Calculated properties

[HSE06] Ga vacancy near the SiO2 interface on both polar faces of GaN, 6.0 Å inside GaN from its Ga-polar (0001) interface with SiO2 (interface 1), bonded to 4 N (remark: one site in one model; a metastable level; the defect moves or rebonds away from this site; this method missed its lab check): transition level above valence band of amorphous SiO2 (+1/0) = 2.05 eV, transition level below conduction band of amorphous SiO2 (+1/0) = 5.42 eV
[PBE0-D3(BJ) on r2SCAN+rVV10 geometries] glassy La2Si2O7, one Kr atom, at one cell's bottleneck, in a ring of 5 La and 5 O atoms, centred 1.63 Å from the nearest atom of the undisturbed glass, closest contact Kr to O 2.67 Å (remark: not checked against measurements; a learned potential made the glass; bonds of the glass change; a lower path may be missing; the top is approximate, as no saddle converged): barrier to permeation (highest point of the easiest path through the glass, relative to the free gas) = 3.46 eV, barrier to diffusion (highest point of the easiest path through the glass, relative to the lowest site) = 3.45 eV
[r2SCAN+rVV10] clean Mo(110), surface Mo atom (bonded to 10 Mo, and to Si of the adsorbate; 0.1 Å above the adsorbate-free surface's top heavy atom) beside intact adsorbed SiH3, surface coverage 0.89 nm⁻² (remark: at best metastable, as a reacted form is lower): shortest bond length Mo-Mo = 2.69 Å, longest bond length Mo-Mo = 3.17 Å, bond length Mo-Si (to the adsorbate) = 2.57 Å
[r2SCAN with half a core hole] non-crystalline Ga2O3, O atom (of a hydroxyl; neighbours Ga at 1.88 Å (which has 4 O), Ga at 1.94 Å (5 O); H at 0.976 Å; 0.98 Å from the defect) at interstitial H (charge +1; as a hydroxyl; nearest metals Ga at 2.4 Å, Ga at 2.5 Å, Ga at 3.0 Å, Ga at 3.1 Å and Ga at 3.2 Å) (remark: such values missed their lab check; a learned potential made the glass): shift of the onset of the O K-edge absorption (relative to the same atom without the defect) = 2.86 eV, shift of the centroid of the O K-edge absorption (relative to the same atom without the defect) = 1.50 eV
[BEEF-vdW on rev-vdW-DF2 geometries] alpha-phase Al2O3 with a clean exposed (0001) plane, ordered monolayer of the carboxylic acid C7HF5O2 (R-COOH → RCOO* + H*, R = pentafluorophenyl, H* on a surface anion), areal density 2.04 nm⁻², 2-molecule supercell (remark: not checked against measurements; a surface atom has sunk, which raises the work function, and another form may be as low): reaction energy per molecule (from the uncoated surface and the gas, negative if favourable) = -2.68 eV
[PBE0-D3(BJ)//ωB97X-D3(BJ)] the gas-phase protolysis SiF3I + HI → SiF2I2 + HF: reaction enthalpy at 298 K = 65.0 kJ/mol
[PBEsol] Ruddlesden-Popper phase Sr4Ti3O10 with 4 Pb substituted for Sr in a cell of 2 formula units, minimum-energy arrangement found, unstressed, space group P1, Ruddlesden-Popper parent axes a ≤ b (remark: not checked against measurements; includes local shifts around the defects): mean polar displacement of Ti along a = 0.001 Å, mean polar displacement of Ti along b = 0.041 Å, mean polar displacement of Ti along c = 0.007 Å
[r2SCAN on HSE06 geometries] sinoite (disilicon dinitride oxide), Cr_Si defect, charge 0, spin 1, about C1 symmetry, nucleus: Cr with 1 O at 1.73 Å and 3 N at 1.82 to 1.84 Å, part of the defect and with the most spin (remark: transition-metal guests' couplings missed their lab check; the orbital term is left out, and may be large; in a test radical the isotropic part was over 25% off the all-electron value): axial ⁵³Cr hyperfine coupling b (A∥ = a + 2b) = 6.22 MHz
[r2SCAN on HSE06 geometries] 4H-silicon carbide, carbon-site sulfur adjacent to silicon-site vanadium, 4H polytype, charge +2, spin 1/2, on the quasi-cubic site of C and the quasi-cubic site of Si, about Cs symmetry, nucleus: C with 3 Si at 1.86 to 1.87 Å and 1 V at 1.95 Å, 1.95 Å from the atom with the most spin, mean of 2 alike: net spin on the atom (in its Voronoi cell) = 0.014 electrons
[rev-vdW-DF2] Al(CH3)F(ads) → AlF(ads) + CH3(ads) on Ni2Al3(10-11) with Al termination (remark: this method puts whole depositions too far uphill): reaction energy (each species adsorbed separately) = -0.28 eV
[r2SCAN+rVV10] α-cristobalite SiO2(101) with 4.9 single silanols per nm², band of the O-H stretch of weakly hydrogen-bonded OH bonded to Si (one mode per cell) at the reacting site before the step Ta-O-H* + HfCl4 → Ta-O-HfCl3* + HCl (earlier: TaCl5 binds at O-H and loses Cl as HCl, then H2O replaces the grafted group's Cl with OH, releasing HCl (four times)), 1.6 nm² cell: mean length of the stretching bonds = 0.969 Å, Cartesian force constant between the bond's two atoms (along the bond) = 46.7 eV/Å², hydrogen-bond length from H to O = 2.27 Å
[LDA] parallel bilayer of H-WTe2 on GaS in AbbA CaC stacking, bottom-up stacking notation, uppercase anions, strained into a commensurate 1×1 cell (remark: not checked against measurements): energy relative to AbbA BcB stacking = -18.9 meV per unit cell, interlayer spacing between the facing atomic planes = 3.142 Å, electrostatic potential step (vacuum above minus below) = 64.6 mV, interlayer shear mode of rigid layers = 18.5 cm-1, interlayer breathing mode of rigid layers = 27.3 cm-1
[r2SCAN] S solute at the hcp Ru (21-31) twin boundary, interstitial, 3.21 solute atoms/nm²: shortest S-Ru distance = 2.21 Å, Bader charge of the S solute = -0.59 e, expansion normal to the boundary, relative to the clean one = 0.31 Å
[r2SCAN] amorphous In-Zn oxide (In:Zn = 5:1), In atom (bonded to 4 O; to 5 O without the defect; 1.88 Å from the defect) at an O vacancy (charge 0; the missing O was bonded to 3 In; nearest metals In at 1.6 Å, In at 1.9 Å, In at 2.1 Å, In at 3.6 Å and In at 3.6 Å) (remark: not checked against measurements; a learned potential made the glass; with the core hole its sign may differ): initial-state In 1s binding-energy shift (relative to its element's mean in the defect-free film) = 0.40 eV, initial-state In 1s binding-energy shift (relative to the same atom without the defect) = 0.55 eV
[r2SCAN+rVV10//rev-vdW-DF2] CH3OH* fragmentation step giving CH3* + OH* on a Ti5Si3(0001) slab with an Si/Ti mixed termination (remark: the same calculation in rev-vdW-DF2 missed its lab check; run without spin, with rev-vdW-DF2's change with spin added; the program warned about an electronic state): activation barrier from the adsorbed reactant = 0.82 eV, energy of the transition state relative to the gas-phase reactant = -0.37 eV
[PBEsol on HSE06 geometries] wurtzite GaN (P63mc), Mg on Ga's site next to Mn on Ga's site, charge +1, spin 1, about Cs symmetry, nucleus: Mn with 4 N at 1.76 to 1.82 Å, part of the defect and with the most spin: net spin on the atom (in its Voronoi cell) = 1.758 electrons
[PBEsol ΔSCF on r2SCAN+rVV10 geometries] bare hexagonal La2O3(0001), surface O atom (bonded to 4 La; 0.7 Å below the adsorbate-free surface's top heavy atom) beside intact adsorbed acetylacetone (enol), coverage 0.83 per nm² (remark: its lab check passed, but had no case like this; at best metastable, as a reacted form is lower; a little less sure, as it converged slowly): core-level O 1s binding energy (from the vacuum level of the adsorbate-free surface, calibrated to one measured line) = 533.32 eV
[rev-vdW-DF2] solid Zn(C11H11N2)2 (C11H11N2 has SMILES Cc1cc(C)c(-c2ccccn2)[n-]1), molecular solid, space group: P-1, formula units per primitive cell: 4: mean Zn-N bond length = 2.007 Å, shortest intermolecular C-H contact = 2.53 Å, shortest intermolecular H-H contact = 2.05 Å, shortest intermolecular N-H contact = 2.59 Å, shortest intermolecular Zn-C contact = 4.06 Å
[PW6B95-D3(BJ)//ωB97X-D3(BJ)] reactant complex of the gas-phase abstraction Ru(Me-amd)2(CO)2 + OH → Ru(CH3NC(CH3)NCH2)(Me-amd)(CO)2 + H2O, doublet; Me-amd: N,N'-dimethylacetamidinate (remark: not checked against measurements): enthalpy at 298 K relative to the separated reactants = -38.4 kJ/mol
[HISS] V_In near the Al2O3/In-terminated InP(001) interface, 3.5 Å from interface 1 toward the InP bulk, top cation-terminated (001) InP/Al2O3 boundary, bonds to 4 P (remark: one site in one model; a metastable level in HSE06; the same calculation in HSE06 missed its lab check): transition level above valence band of InP (-2/-3) = 1.39 eV
[r2SCAN+rVV10//rev-vdW-DF2] reaction Al(CH3CH(CH2)CH3)2(MeCp)* → Al(CH3CH(CH2)CH3)(MeCp)* + CH3CH(CH2)CH3* on Al-terminated D023-ZrAl3(110) (remark: this method puts whole depositions too far uphill): reaction energy (each species adsorbed separately) = -0.54 eV
[LAK on r2SCAN geometries] amorphous In-Zn oxide (In:Zn = 1:2), Zn atom (bonded to 3 O; to 4 O without the defect; 1.75 Å from the defect) at an O vacancy holding one H (charge -1; as H on metal; the missing O was bonded to 4 Zn; nearest metals Zn at 1.7 Å, Zn at 1.7 Å, Zn at 1.9 Å, Zn at 2.3 Å and Zn at 3.2 Å) (remark: such values missed their lab check; a learned potential made the glass; it may ionize in a larger cell; metals trap two of the electrons, and in HSE06 such forms are almost never as stable as charge +1): quadrupole coupling C_Q of ⁶⁷Zn = 12.4 MHz
[HSE06 on r2SCAN+rVV10 geometries] cation-codoped polar orthorhombic Hf0.5Zr0.5O2 containing Sr (6.25% of cation sites) and Nb (12.5% of cation sites), fully relaxed at zero stress, one Hf13Zr13Nb4Sr2O64 special quasirandom structure, uniform switching path that exchanges the polar and spacer layers (remark: another path to the same state is lower): calculated band gap (at the transition state) = 4.73 eV
[ωB97X-D3(BJ)] the gas-phase oxidative addition MoHCp(CO)2 + CH3CH2I → MoH(C2H5)CpI(CO)2: reaction entropy at 298 K and 1 bar = -188.7 J/(mol K), zero-point contribution to the reaction enthalpy = 6.7 kJ/mol